Computed values

Al(CH<sub>3</sub>)<sub>2</sub>F* -> Al(CH<sub>3</sub>)<sub>2</sub>* + F* on γ-TiAl(110) with Al termination by optB88-vdW//rev-vdW-DF2 (remark: this method puts whole depositions too far uphill) → energy of reaction with all species adsorbed separately 0.58 eV